Simulation summary

Q: What does r²SCAN+rVV10 give for a freestanding (111)-oriented nonpolar Pbcn Hf₀.₅Zr₀.₅O₂ thin film with a thickness of 5 cation layers (hkl relative to a 4.9 Å × 5.7 Å × 5.2 Å cell, alternating Hf and Zr cation planes, unpassivated) (remark: not checked against measurements; it may have no barrier to the lower form; only metastable)?
A: The cation Bader charge averaged over cation layer 1 (layer 1 at the face with the higher vacuum level) is 2.62 e, the cation Bader charge averaged over cation layer 2 (layer 1 at the face with the higher vacuum level) is 2.68 e, the cation Bader charge averaged over cation layer 3 (layer 1 at the face with the higher vacuum level) is 2.68 e, the cation Bader charge averaged over cation layer 4 (layer 1 at the face with the higher vacuum level) is 2.68 e and the cation Bader charge averaged over cation layer 5 (layer 1 at the face with the higher vacuum level) is 2.62 e.